First-principles data

r²SCAN+rVV10 run on AlN(10-10) slab with a single H adsorbed on every top-layer N and a single NH2 on every top-layer Al, band of the rock of CH2 bonded to C and N (mixed with the rock of CH3 bonded to C; the lower in wavenumber of 2 such; one mode per cell) at the reacting site after the step N-H* + Hf(NEtMe)4 → N-Hf(NEtMe)3* + HNEtMe, cell area 0.9 nm² (remark: noisy force constants; the product may have lower forms) finished: share of the named motion in the band = 39 %